Computed values

Calculations on tetragonal GaNbO4 (I-4, no. 82) with HSE yield a formation energy of -2.5 eV/atom.
With GGA-PBEsol, we obtain for tetragonal Al2CO (I-42d, no. 122) a calculated band gap of 1.7 eV.
Calculations on monoclinic Cu2NiPbO4 (P2/m, no. 10) (on the lattice of Cu2NiSnO4) with GGA-PBEsol (remark: without LO-TO splitting) yield a highest zone-center phonon frequency of 712 cm-1.
Calculations on In3BP4 (P-4m2) with r²SCAN0 yield a calculated band gap of 1.7 eV.
With v2-sregTM, we obtain for Fe5Ir (Cmmm) a calculated band gap of 0.0 eV.
Calculations on hexagonal BaPdTe (P-6m2, no. 187) with GGA-PBEsol (remark: without LO-TO splitting) yield a highest zone-center phonon frequency of 155 cm-1.
With r²SCAN, we obtain for cubic ScAg4Al (F-43m, no. 216) (remark: doubtful) a density of states within about 0.2 eV of the Fermi level of 0.243 states/eV per atom.
With HSE06+D3(BJ), we obtain for monoclinic Sr4Te2Br3Cl (Cm, no. 8) a transverse speed of sound in a polycrystal of 1.793 km/s and an elastic Debye temperature of 186.2 K.